Simulation summary

* ScRhCu2 [P4/mmm]: DFT-PBEsol density of states within about 0.2 eV of the Fermi level 0.187 states/eV per atom, shear modulus (Hill average) 64.99 GPa, Young's modulus (Hill average) 171.2 GPa, elastic constant C11 223.1 GPa, elastic constant C12 117.7 GPa, elastic constant C13 128.2 GPa
* As1 Pt5 Si1 [#123]: HSEsol density of states within about 0.2 eV of the Fermi level 0.363 states/eV per atom